{"compound": "ordered Mg₀.₅Zn₀.₅O", "space_group": "R-3m", "system": "uniaxially strained by +3% along [0001]", "method": "GGA-PBE", "mean strain normal to the load axis [%]": -0.608}